DFT results

LDA+U predicts that ZnCdHfGeO6 (R3) (remark: doubtful: it includes the strain energy of another functional's geometry) has an energy of mixing from Zn2HfGeO6 and Cd2HfGeO6 in the R3 structure of 21.57 meV/atom.